First-principles data

Q: What does DD-RSH-CAM give for a vanadium substitutional on Ti in tausonite (SrTiO3) (remark: this charge state isn't settled)?
A: The distance from the V atom to its nearest neighbour, O (charge -3) is 1.99 Å and the displacement of the V atom from the lattice site (charge -3) is 0.01 Å.